Simulation summary

Crystal & Space group & Case & Theory & Result \\
\hline
Ge$_6$TiV$_6$ & No. 191 & - & r²SCAN & density 6.80 g/cm³; energy above competing phases 13 meV/atom; cohesive energy 4.72 eV/atom; states at Fermi level 0.39 per eV per atom \\
Li2PS3 & P-31m & - & r²SCAN & energy of formation -1.0 eV/atom \\
BaCsNiO$_3$ & No. 11 & - & r²SCAN+U & energy of formation -1.8 eV/atom \\
SrMgZnN2 & P3m1 & - & r²SCAN & energy of formation -0.7 eV/atom \\
CoFe & No. 227 & - & r²SCAN & energy of formation -0.1 eV/atom \\
HgTiO3 & R-3c & - & r²SCANh & volume 11 Å³/atom \\
NaPSr & No. 189 & gap: HSE06, wavelength: 589, thickness: 500 & r²SCAN with independent particles and HSE06's gap, at long wavelengths & long-wave refractive index by independent particles 2.61; long-wave birefringence by independent particles 0.021 \\
MnO$_3$Pb & No. 186 & - & r²SCAN & volume 14 Å³/atom \\